DFT results

Calculations on a (010)-oriented surface of ZrPd₂Si₂ (Cmc2₁) (thickness t = 16.8 Å) with HSE12s yield a density of states within about 0.2 eV of the Fermi level of 0.373 states/eV per atom.